First-principles data

* Ta$_{2}$VC$_{3}$ (space group P$\bar{3}$m1, No. 164): revPBE (remark: doubtful: it includes the strain energy of another functional's geometry) E$_{form}$ -0.60 eV/atom
* BiSbSe$_{3}$ (space group R3m, No. 160), isolated sheet, 1 layer thick: r2SCAN+rVV10 (remark: doubtful: it includes the strain energy of another functional's geometry) E$_{form}$ -0.30 eV/atom
* Hg$_{2}$SiO$_{4}$ (space group Fddd, No. 70): MACE-MPA-0+D3(BJ) (machine-learned potential) E$_{form}$ -1.54 eV/atom
* Hf$_{2}$TiN$_{3}$ (space group Immm, No. 71): GGA-PBE E$_{form}$ -1.74 eV/atom
* SnGeSb4Se8 (space group Cm): vdW-DF-cx (remark: doubtful: it includes the strain energy of another functional's geometry) E$_{form}$ -0.30 eV/atom
* GeSb2S2Te2 (space group R3m): rev-vdW-DF2 E$_{form}$ -0.16 eV/atom
* Ti2Ru2IrRhAl2 (space group I4mm): r²SCAN E$_{form}$ -1.00 eV/atom
* ordered W$_{0.5}$Mo$_{0.5}$ (space group Cmme, No. 67): GGA-PBEsol E$_{form}$ 0.00 eV/atom
* HfSTe (space group P3m1, No. 156): PET-OMat-S (machine-learned potential) (remark: doubtful: it includes the strain energy of another functional's geometry) E$_{form}$ -1.18 eV/atom
* AlVSe$_{4}$ (space group P2/m, No. 10): PET-OMat-S (machine-learned potential) (remark: doubtful: it includes the strain energy of another functional's geometry) E$_{form}$ -0.58 eV/atom
* NaTl (space group Fd-3m): PET-OMat-S (machine-learned potential) E$_{form}$ -0.12 eV/atom [measured: formation enthalpy = -9 kcal/mol, or -0.195 eV/atom (298 K)]
* Sc2AlInN4 (space group Cmmm): SCAN E$_{form}$ -1.35 eV/atom
* SrAg2Hg (space group Cmcm): r²SCAN (remark: doubtful: it includes the strain energy of another functional's geometry) E$_{form}$ -0.30 eV/atom
* ordered Al$_{0.125}$In$_{0.125}$Ga$_{0.75}$As (space group Pm, No. 6): MACE-MPA-0 (machine-learned potential) E$_{form}$ -0.34 eV/atom
* Pd$_{6}$Ge$_{2}$Si (space group P$\bar{6}$2m, No. 189): LDA (remark: doubtful: it includes the strain energy of another functional's geometry) E$_{form}$ -0.63 eV/atom
* SbAsI$_{6}$ (space group R3, No. 146): MACE-MPA-0+D3(BJ) (machine-learned potential) E$_{form}$ -0.64 eV/atom